DFT results

| compound | symmetry | case | theory | remark | result |
|---|---|---|---|---|---|
| Se7TaTeZr3 | Cm | - | OFR2 | - | DOS near EF (about ±0.4 eV) 0.339 states/eV per atom |
| Al2PtSiSr | I4mm | neutral Pt_Al center, 25-atom supercell, referenced to the pure elements | vdW-DF | doubtful: it includes the strain energy of another functional's geometry | formation enthalpy -0.30 eV |